First-principles data

Crystal, System, Functional, Remark, Net spin on all the C atoms [electrons], Net spin on all the F atoms [electrons], Net spin on all the Si atoms [electrons], Net spin on all the Ti atoms [electrons]
4H-SiC, "Ti-on-Si substitution neighboring an interstitial F atom, 4H, Si(k) site, q = 0, S = 1/2, approx. Cs symmetry", DD-PBE0 on HSE06 geometries, this charge is never the stable one, 0.18, 0.02, 0.20, 0.60